* LaScPd2 in P4/mmm, no. 123: rev-vdW-DF2 density of states within about 0.2 eV of the Fermi level 0.952 states/eV per atom, mean Fermi velocity 4.164 10⁵ m/s
* NaSrSeCl in R3m, no. 160: MS2 (remark: doubtful) hole mass (harmonic mean over directions) 1.161 m_e